Relaxed structures from a DFT study of the reaction Si(OEt)4 → Si(OEt)3* + OEt* (dissociative adsorption) on bare TiN(100)

They can include metastable forms and reference structures, such as a clean host or a free molecule. Learned potentials proposed many of the starting structures, and made any amorphous part.

A slab (C8H20N52O4SiTi52), relaxed in r2SCAN+rVV10 with the first 52 atoms held:
137
Lattice="10.77 0 0 0 10.77 0 0 0 27.5" pbc="T T F"
N 0 0 6
Ti 2.071 0.414 6
N 4.142 0.828 6
Ti 6.214 1.243 6
N 8.285 1.657 6
Ti 10.356 2.071 6
N 1.657 2.485 6
Ti 3.728 2.9 6
N 5.799 3.314 6
Ti 7.87 3.728 6
N 9.942 4.142 6
Ti 1.243 4.557 6
N 3.314 4.971 6
Ti 5.385 5.385 6
N 7.456 5.799 6
Ti 9.527 6.214 6
N 0.828 6.628 6
Ti 2.9 7.042 6
N 4.971 7.456 6
Ti 7.042 7.87 6
N 9.113 8.285 6
Ti 0.414 8.699 6
N 2.485 9.113 6
Ti 4.557 9.527 6
N 6.628 9.942 6
Ti 8.699 10.356 6
Ti 0 0 8.112
N 2.071 0.414 8.112
Ti 4.142 0.828 8.112
N 6.214 1.243 8.112
Ti 8.285 1.657 8.112
N 10.356 2.071 8.112
Ti 1.657 2.485 8.112
N 3.728 2.9 8.112
Ti 5.799 3.314 8.112
N 7.87 3.728 8.112
Ti 9.942 4.142 8.112
N 1.243 4.557 8.112
Ti 3.314 4.971 8.112
N 5.385 5.385 8.112
Ti 7.456 5.799 8.112
N 9.527 6.214 8.112
Ti 0.828 6.628 8.112
N 2.9 7.042 8.112
Ti 4.971 7.456 8.112
N 7.042 7.87 8.112
Ti 9.113 8.285 8.112
N 0.414 8.699 8.112
Ti 2.485 9.113 8.112
N 4.557 9.527 8.112
Ti 6.628 9.942 8.112
N 8.699 10.356 8.112
N 0.005 0.003 10.234
Ti 2.1 0.419 10.215
Ti 6.182 1.257 10.235
N 8.277 1.659 10.234
Ti 10.354 2.066 10.214
N 1.662 2.486 10.234
Ti 3.751 2.885 10.235
Ti 7.842 3.737 10.241
N 9.943 4.141 10.235
Ti 1.262 4.561 10.224
N 3.325 4.967 10.244
Ti 5.389 5.374 10.185
N 7.449 5.794 10.243
Ti 9.507 6.212 10.232
N 0.827 6.632 10.231
Ti 2.917 7.042 10.231
Ti 7.038 7.845 10.236
N 9.111 8.288 10.232
Ti 0.417 8.707 10.215
N 2.487 9.112 10.232
Ti 4.551 9.545 10.215
N 6.626 9.941 10.238
Ti 8.694 10.359 10.213
N 4.143 0.826 10.271
N 5.795 3.319 10.253
N 4.974 7.456 10.25
Ti 10.763 0 12.221
Ti 8.317 1.66 12.227
Ti 1.654 2.469 12.219
Ti 9.971 4.125 12.221
Ti 3.205 4.973 12.247
Ti 0.806 6.644 12.22
Ti 4.954 7.54 12.238
Ti 9.118 8.318 12.221
Ti 2.47 9.111 12.228
Ti 6.633 9.961 12.226
N 3.711 2.906 12.347
Ti 5.8 3.17 12.306
Ti 7.604 5.827 12.294
N 2.053 0.41 12.352
N 6.222 1.224 12.379
N 10.36 2.068 12.391
N 7.883 3.725 12.35
N 1.238 4.555 12.387
N 9.551 6.224 12.402
N 2.891 7.047 12.391
N 7.043 7.879 12.38
N 0.41 8.71 12.386
N 4.556 9.505 12.359
N 8.704 10.359 12.389
Ti 4.113 0.79 12.546
N 5.335 5.418 12.775
O 4.051 0.798 14.43
Si 5.766 5.186 14.386
O 5.802 3.536 14.539
O 7.316 5.753 14.541
H 7.558 1.393 14.679
H 3.077 4.025 14.748
H 2.429 5.699 14.737
H 2.153 9.596 14.78
H 2.127 1.286 14.985
H 7.967 7.652 14.953
H 8.37 2.934 15.094
H 9.873 6.021 15.106
C 3.016 0.733 15.349
C 7.646 2.188 15.427
C 2.736 4.862 15.371
C 7.87 6.693 15.475
O 4.953 5.853 15.628
C 6.288 2.805 15.681
C 2.608 10.069 15.659
H 5.544 2.033 15.883
H 1.853 4.514 15.914
H 3.481 9.48 15.95
C 9.209 6.187 15.957
H 3.324 1.226 16.287
H 8.018 1.726 16.344
C 3.828 5.304 16.318
H 7.163 6.825 16.297
H 6.337 3.494 16.532
H 9.095 5.247 16.502
H 1.867 10.034 16.463
H 9.67 6.921 16.621
H 4.163 4.465 16.938
H 3.468 6.091 16.985
